{"compound": "amorphous Ta₆₀Al₁₅C₂₅ (a-Ta₆₀Al₁₅C₂₅)", "system": "melt-quenched", "method": "PBEsol", "remark": "a learned potential made the glass", "typical distance from Al to the nearest Al [Å]": 2.66, "typical distance from Al to the nearest C [Å]": 2.77, "typical distance from Al to the nearest Ta [Å]": 2.67, "typical distance from C to the nearest C [Å]": 3.01, "typical distance from C to the nearest Ta [Å]": 2.11, "typical distance from Ta to the nearest Ta [Å]": 2.80}